Computed values

Compound & System & Theory & Directionally averaged hole effective mass (harmonic mean) [m0] & Energy difference ΔE with respect to the unstrained lattice [meV per atom] & Uniaxial stress (tension positive) [GPa] \\
\hline
NaCl-type magnesium selenide & uniaxially strained by +3% along [110], zero transverse strain & RPBE+D3+SOC & 0.338 & 6.589 & 3.353 \\